amorphous In-Ga-Zn-O (In:Ga:Zn = 5:1:3), In atom (bonded to 5 O; to 6 O without the defect; 2.63 Å from the defect) at an O vacancy (charge +2; the missing O was bonded to 3 In; nearest metals In at 2.3 Å, In at 2.6 Å, In at 2.6 Å, Zn at 2.9 Å and In at 2.9 Å); r2SCAN (remark: not checked against measurements; a learned potential made the glass; without the cell's charged background, about 0.2 eV higher per unit of positive charge; with the core hole its sign may differ); initial-state In 1s binding-energy shift (relative to its element's mean in the defect-free film) 0.26 eV; initial-state In 1s binding-energy shift (relative to the same atom without the defect) 0.30 eV